Calculations on a single Mo adatom on Al(111) with W in a quarter of its top layer with r2SCAN+rVV10 (remark: the added element's arrangement is assumed) yield a shortest distance to an Al atom at the transition state of the lowest-barrier hop of 2.62 angstrom, an elevation above the unadsorbed surface's outermost atom at the activated state of the easiest hop of 2.04 angstrom and a size of the adatom's Hirshfeld spin moment at the activated state of the easiest hop of 4.06 μB.